Computed values

TiCoNiSi6 (P3m1), neutral Ti vacancy, 36-atom cell, from the pure elements by MACE-MPA-0 (machine-learned potential) -> E_f 2.80 eV